r2SCAN+rVV10 gives the reaction Al* + F* + Al(CH3)3(g) → Al(CH3)* + AlF(CH3)2(g) at a top Al atom (originally bonded to 6 F) on six-coordinate site of α-AlF$_{3}$(01$\bar{1}$2) (in-plane supercell area: 1.92 nm2) (remark: not checked against measurements) a reaction energy of the ligand's uptake of 0.00 eV.